Simulation summary

PBEsol run on Zn3O4 (Fd-3m) finished: density = 5.816 g/cm³, mean distance to the nearest neighbour = 1.968 Å, lattice constant a = 8.407 Å, mean distance from the Zn site to its first shell of neighbours = 2.011 Å
revTPSS run on BiSbO4 (P-4m2) finished: calculated band gap = 0.0 eV
PBEsol run on Zn6S3SeTe2 (P3m1), biaxially strained by +1.6% in the (0001) plane, cell otherwise fixed finished: mean distance to the nearest neighbour = 2.408 Å, shortest distance from Se to its first shell of neighbours = 2.444 Å, longest distance from Se to its first shell of neighbours = 2.475 Å
PBEsol run on FeMnI4, freestanding sheet (remark: not the ground state) finished: density of states at the Fermi level = 0.813 states/eV per atom, spin polarisation near the Fermi level = -99.41 %, largest spin moment on one atom = 4.364 μB